Simulation summary

(001)-oriented LaZr2Sn surface in Cmcm, No. 63, film thickness 6.6 Å by GGA-PBEsol → surface energy 1.43 J/m2